Computed values

r²SCAN gives a (0001)-oriented Nb₉Ge₂Sb surface (space group P3̄c1) a surface formation energy of 1.98 J/m².
r²SCAN+rVV10 gives Bi₂Sn₂S₅ (space group P3̄m1) a volume per atom of 25.3 Å^3/atom.
r²SCAN+U gives copper germanate (space group Pnma) a total magnetic moment per atom of 0.00 μB per atom.
HSE predicts that MgAl(BO3)(CO3) (space group R3) has a theoretical Eg of 6.38 eV.
r²SCAN+rVV10 gives the (100) surface of Ba4ZnGaN4 (space group C2/m) a surface formation energy of 0.68 J/m².
DD-r²SCANH with spin-orbit coupling gives thortveitite-type lutetium pyrosilicate a DD-r2SCANH minimum direct gap minus fundamental gap of 0.00 eV.
r²SCAN+U predicts that AlVO4 (space group C2/m) has a high-frequency dielectric constant ε∞ of 4.71, a lowest Γ-point optical vibrational wavenumber of 137 cm^-1, a top of the phonon spectrum at Γ with the LO–TO correction applied of 1077 cm^-1, a lowest polar phonon frequency of 208 cm^-1 and a Δn(0) of 2.36.
HSE predicts that IrSCl (space group P6₃mc) has a theoretical minimum direct energy gap of 2.91 eV.
r²SCAN predicts that InAl2Sb3 (space group Cc) has a λ (r2SCAN, 0.05 holes/atom) of 0.25, an ω_log (r2SCAN, 0.05 holes/atom) of 13.5 meV, an anisotropic Tc at a doping of 0.05 holes per atom (r2SCAN) of 0.0 K and a r2SCAN superconducting transition temperature at a doping of 0.05 holes per atom of 0.0 K.
r²SCAN+rVV10 gives LuScBr₄Cl₂ (space group C2/m) a ΔHf of -2.16 eV per atom.
r²SCAN predicts that NaGaTe₂ (space group Pna2₁) has a maximum thickness-extensional electromechanical coupling k_t² of 4.5 %, a maximum longitudinal piezoelectric constant e33 of 0.33 C/m², a maximum effective transverse piezoelectric coefficient e31,f of 0.47 C/m², a maximum piezoelectric voltage constant g33 of 342.3 mV m/N, a (e31,f²/ε)_max of 2.6 GPa and a maximum thickness-shear electromechanical coupling coefficient k² of 9.2 %.
GGA-PBEsol predicts that NiAlSi (space group F4̄3m) has a line resistivity at 8 nm linewidth and 300 K (square cross-section) of 15.3 μΩ·cm.